## tetragonal Ru2Al3 (I4/mmm, #139), Os2Al3-type, (001)[010] shear, other stress components relaxed
r2SCAN meta-GGA results
true shear stress (at 1.4% shear strain): 1.75 GPa
true shear stress (at 3.5% shear strain): 4.37 GPa
true shear stress (at 7% shear strain): 8.61 GPa
true shear stress (at 10.5% shear strain): 12.4 GPa
true shear stress (at 14% shear strain): 15.5 GPa
true shear stress (at 17.5% shear strain): 17.1 GPa

## amorphous phase of In-Ga-Zn-O with 2:1:2 cation stoichiometry, Ga atom (neighbours O at 1.84, 1.86, 1.87 and 1.89 Å; nearest metal In at 2.96 Å), quenched structure 5, no defects
r²SCAN ΔSCF results
remark: not checked against measurements; a learned potential made the glass
core-level Ga 2p binding-energy shift (relative to its element's mean in the defect-free film): -0.02 eV

## cubic Y2O3 (Ia-3), Ca on Y's site, on the Y site with 6 O neighbours at a mean 2.28 Å, net spin 1 μB at charge 0 and 0 μB at charge -1
HSE06 hybrid DFT results
remark: the same atoms are lower as another defect; from an extrapolated curve; such values missed their lab check
relaxation energy (charge 0, from the geometry of charge -1): 1.00 eV
Huang Rhys factor (charge 0, from the geometry of charge -1): 28

## HfZrO4 (Pc), Ga on Hf's site next to N on O's site, polar orthorhombic phase, Hf and Zr in alternate (001) planes, charge +1, spin 1/2, on the O site with 2 Hf and 1 Zr at a mean 2.11 Å, about C1 symmetry, nucleus: Hf with 7 O at 2.08 to 2.30 Å, 3.07 Å from the atom with the most spin
HSE06 hybrid DFT results
remark: the isotropic part lacks core polarization
isotropic ¹⁷⁷Hf hyperfine coupling a: 22.4 MHz
axial ¹⁷⁷Hf hyperfine coupling b (A∥ = a + 2b): 2.17 MHz

## low-density a-InGaZnO4 model with ρ = 5.53 g·cm⁻³, O atom (of a hydroxyl; neighbours Zn at 1.96 Å (which has 5 O), Zn at 2.11 Å (5 O), In at 2.26 Å (5 O); H at 0.974 Å; 0.97 Å from the defect) at interstitial H (charge +1; as a hydroxyl; nearest metals Zn at 2.3 Å, Zn at 2.4 Å, In at 2.5 Å, Ga at 2.7 Å and Ga at 3.4 Å), 1 eV smearing, energy calibration from the experimental ZnO peak position
r²SCAN with half a core hole results
remark: such values missed their lab check; a learned potential made the glass
onset of the O K-edge absorption (where the cross-section reaches 0.25 Mb): 533.86 eV
centroid of the O K-edge absorption (over 528 to 548 eV): 540.07 eV
peak energy of the O K-edge absorption (1st of 2 peaks): 537.4 eV
peak energy of the O K-edge absorption (2nd of 2 peaks): 539.5 eV

## β-Si3N4, O–P complex (O_i–P_Si), total magnetic moment 0 μB for q = +1 and 1 μB for q = 0, metastable configuration at q = 0
r²SCAN + one-dimensional multiphonon theory with HSE06 coupling results
remark: the pair isn't bound at some charges; the carrier changes its orbital on the way; such values missed their lab check badly, and real capture can be far faster
direct multiphonon capture cross-section at 300 K (hole capture at charge 0): 1.8e-20 cm²

## tetragonal PbTiO3 (P4mm, #99), Rh-on-Ti substitution, at the chemical-potential limit giving the lowest formation energy, Δμ(Rh) = -0.62 eV, Δμ(Ti) = -7.84 eV (elemental references)
r²SCAN with HSE06 band edges results
remark: the defect may not keep this charge in a larger cell; not checked against measurements
formation energy with Fermi level at valence band top (charge +3): 1.11 eV

## amorphous In-Ga oxide (In:Ga = 2:1), O atom (bonded to 4 In; 3.97 Å from the defect) at an O vacancy holding two H (charge 0; as two H on metals; the missing O was bonded to 4 In; nearest metals In at 2.2 Å, In at 2.2 Å, In at 2.3 Å, In at 2.4 Å and Ga at 3.7 Å)
HSE06 on r²SCAN geometries results
remark: such values missed their lab check; a learned potential made the glass; the sign means little, as η is near 1
quadrupole coupling C_Q of ¹⁷O: -3.39 MHz

## amorphous phase of In-Ga-Zn-O with 4:1:1 cation stoichiometry, In atom (with a share of the trapped electrons; neighbours O at 2.13, 2.18, 2.19, 2.28 and 2.36 Å; nearest metal In at 2.92 Å; 2.16 Å from the defect) at an O vacancy (charge 0; the missing O was bonded to 4 In; nearest metals In at 1.9 Å, In at 2.2 Å, In at 2.3 Å, In at 2.7 Å and In at 3.9 Å)
r²SCAN ΔSCF results
remark: not checked against measurements; a learned potential made the glass
core-level In 3d binding-energy shift (relative to its element's mean in the defect-free film): -0.25 eV

## F-43m InP containing 3.1×10²⁰ cm⁻³ of As_P defects (1.56% of P sites), periodic dopant array, charge state q = 0, cell fixed to the undoped r2SCAN+rVV10 lattice, no SOC
r2SCAN meta-GGA results
remark: not checked against measurements
shift of the valence band edge on doping (aligned at the host's cores): 0.008 eV
spectral weight kept by the valence band edge: 100 %
share of the valence band edge on As: 1.6 %
shift of the conduction band edge on doping (aligned at the host's cores): 0.000 eV
spectral weight kept by the conduction band edge: 100 %
share of the conduction band edge on As: 0.6 %

## substitutional chlorine impurity (Cl_O) in amorphous In-Ga-Zn-O of composition In:Ga:Zn = 3:1:1, local environment of the original O: three Zn–O bonds (1.96, 2.06, 2.14 Å), one In–O bond (2.08 Å)
r2SCAN meta-GGA results
remark: a learned potential made the glass; not checked against measurements; one site in one model
Fermi level, counted upwards from the conduction band minimum, at which the ion takes two electrons and parts into a neutral O vacancy and a distant ion (charge +1): 0.90 eV

## NbOI2-type monolayer NbOI2, +4% biaxial strain, form with the cell's two metals displaced in opposite directions, at the polar phase's lattice
r²SCAN+rVV10 results
remark: not checked against measurements
energy relative to the polar form: 16.93 meV per 8-atom cell

## amorphous gallium zinc oxide with an atomic Ga:Zn ratio of 5:1, O atom (bonded to 3 Ga; 2.65 Å from the defect) at an O vacancy (charge 0; the missing O was bonded to 3 Ga; nearest metals Ga at 1.4 Å, Ga at 1.6 Å, Ga at 2.0 Å, Ga at 2.8 Å and Zn at 3.1 Å)
r2SCAN meta-GGA results
remark: not checked against measurements; a learned potential made the glass; with the core hole its sign may differ
initial-state O 1s binding-energy shift (relative to its element's mean in the defect-free film): 0.05 eV
initial-state O 1s binding-energy shift (relative to the same atom without the defect): -0.08 eV

## orthorhombic TiSi2 (Cmcm, #63), interstitial B (B_i) diffusion, boron substitutes for and ejects a lattice silicon atom during migration, along [001], where diffusion is fastest, exposed to B2H6 and H2 at 1 bar each, hypothetical dilute solid solution with no compound formed
r²SCAN + harmonic transition-state theory results
remark: not checked against measurements; one hop wasn't confirmed by a DFT saddle, so a barrier may be higher; reaching this path from the most stable site may cost more
log10 of the permeability in atoms/(m s) (100 °C): -21.6
log10 of the permeability in atoms/(m s) (400 °C): 0.2
log10 of the permeability in atoms/(m s) (800 °C): 10.4

## monoclinic HfO2, Nb–F complex (Nb_Hf–F_O), charge 0, spin 1, on the O site with 3 Hf at a mean 2.08 Å, about C1 symmetry, nucleus: Hf with 7 O at 2.04 to 2.26 Å, 3.33 Å from the atom with the most spin
DD-PBE0 on HSE06 geometries results
net spin on the atom (in its Voronoi cell): 0.010 electrons

## amorphous In-Ga-Zn oxide (In:Ga:Zn = 1:2:1), metal atom (of those within 4 Å) whose 1s level changes most at an O vacancy (charge +2)
HSE06 on r²SCAN geometries results
remark: such values missed their lab check; a learned potential made the glass; some sites aren't minima in HSE06; some sites include a lasting rearrangement of the glass
size of the quadrupole coupling C_Q of ⁷¹Ga (mean over 16 sites where that is Ga): 30.1 MHz
size of the quadrupole coupling C_Q of ⁷¹Ga (lowest of 16 sites where that is Ga): 10.1 MHz
size of the quadrupole coupling C_Q of ⁷¹Ga (highest of 16 sites where that is Ga): 58.0 MHz
scatter (1σ) of the size of the quadrupole coupling C_Q of ⁷¹Ga (over 16 sites where that is Ga): 14.0 MHz
size of the quadrupole coupling C_Q of ⁷¹Ga (mean over the 12 sites where it's bonded to 4 O): 29.7 MHz
size of the quadrupole coupling C_Q of ⁷¹Ga (mean over the 3 sites where it's bonded to 5 O): 22.6 MHz